With GGA-PBEsol, we obtain for the band of the O-H stretch of OH bonded to Hf and Si (one mode per cell) at the reacting site before the step Hf-O-H* + ZnEt2 → Hf-O-ZnEt* + C2H6 (earlier: HfCl4 binds at O-H and loses Cl as HCl, then H2O replaces the grafted group's Cl with OH, releasing HCl (three times)) on α-cristobalite SiO2(101) with 4.9 single silanols per nm² (1.6 nm² cell) (remark: such values missed their lab check in r2SCAN+rVV10) a harmonic wavenumber of 3541 cm-1.